Simulation summary

Calculations on BaVP2O8 (P-1, no. 2) with r2SCAN+U yield an electron effective mass of 4.30 m_0.

Calculations on Mo7Nb3 (C2/m, no. 12) with DFT-r2SCAN yield a C11 of 414 GPa, a C12 of 152 GPa, a C13 of 164 GPa, a C22 of 372 GPa, a C23 of 206 GPa and a C33 of 361 GPa.

With DFT-r2SCAN, we obtain for ScTi5 (C2/c) an avg. Bader charge (Sc) of 1.01 e and an avg. Bader charge (Ti) of -0.20 e.

With DFT-r2SCAN, we obtain for the 119Sn Mössbauer spectrum of FeCoSn2 (P2/m) a site-averaged isomer shift δIS (CaSnO3 or SnO2 reference) of 1.81 mm/s.

Calculations on PuCsGeS3 (P2_1/m, no. 11) with r2SCAN+rVV10 shifted to the HSE06 gap yield a principal refractive index at 589 nm (axis inclined 23° to c) of 2.30, a refractive index at 589 nm in a direction 43° from the a axis of 2.53 and a refractive index along the b axis at 589 nm of 3.07.

Calculations on AlFr3F6 (Fm-3m, no. 225) with DFT-r2SCAN yield an avg. Bader charge (Fr) of 0.93 e, an avg. Bader charge (Al) of 2.63 e and an avg. Bader charge (F) of -0.91 e.

Calculations on ZnIr2Si (P4/mmm, no. 123) with DFT-r2SCAN yield a D(EF) with spin-orbit interaction of 0.33 per eV per atom and a cohesive energy with SOC of 5.19 eV per atom.

With DFT-r2SCAN, we obtain for Ga6InMg (P4/mmm, no. 123) an orbital-resolved DOS at EF for In 5s (eV⁻¹ per In atom) of 0.16, an orbital-resolved DOS at EF for In 5p (eV⁻¹ per In atom) of 0.18, an orbital-resolved DOS at EF for Ga 4s (eV⁻¹ per Ga atom) of 0.12 and an orbital-resolved DOS at EF for Ga 4p (eV⁻¹ per Ga atom) of 0.28.

Calculations on YAg3Ni4O12 (Im-3) with r2SCAN+U yield a Ni–O nearest-neighbor distance of 1.94 Å, an Ag–O nearest-neighbor distance of 2.01 Å and an Y–O nearest-neighbor distance of 2.53 Å.

Calculations on Fe6ZnInN2 (R-3m) with DFT-r2SCAN yield a magnetization of 0.032 T and a spin polarization P at the Fermi energy of -19 %.

Calculations on GaIn5S7 (P2_1/m, no. 11) with DFT-r2SCAN yield an occupation n_5s per In atom of 1.0, an indium 5s band centre (filled states only, valence band top at zero) of -6.09 eV, an occupation n_5p per In atom of 1.5, an occupation n_4s per Ga atom of 1.9, a gallium 4s band centre (filled states only, valence band top at zero) of -3.65 eV and an occupation n_4p per Ga atom of 0.9.

With DFT-r2SCAN, we obtain for SnAu11Sr (C2/m, no. 12) an electric field gradient Vzz at Sr of -1.18 ×10²¹ V/m², a strontium electric field gradient (EFG) asymmetry parameter of 0.69, a magnitude of e²qQ/h at the Sr site of 8.67 MHz, a highest nuclear quadrupole resonance frequency of strontium of 1.39 MHz, an electric field gradient Vzz at Sn of -13.7 ×10²¹ V/m² and a tin electric field gradient (EFG) asymmetry parameter of 0.63.